crystal; system; method; remark; transition-state Bader charge of the reacting oxygen atom [e]; transition-state Bader charge of the reacting silicon atom [e]
low-cristobalite SiO2(101) carrying 4.9 single (Q³) SiOH groups per 100 Å²; reaction O-H* + SiH2(NEt2)2 → O-SiH(NEt2)2* + H2 (first ligand exchange), 1.63 nm² supercell; r2SCAN+rVV10; charges from the smooth valence density; -1.55; 2.96